Calculated properties

crystal	case	theory	remark	C vibrational frequency (frozen host, lowest of three modes) [cm⁻¹]	C vibrational frequency (host atoms fixed, middle of three modes) [cm⁻¹]	ω_max of the three C vibrational modes in the frozen-host approximation [cm⁻¹]
additional C atom in a-W64B20N16	one periodic cell, energetically preferred site, d(W) = 2.12, 2.12, 2.13, 2.13, 2.21, 2.21 Å	r2SCAN	a learned potential made the glass	569	714	733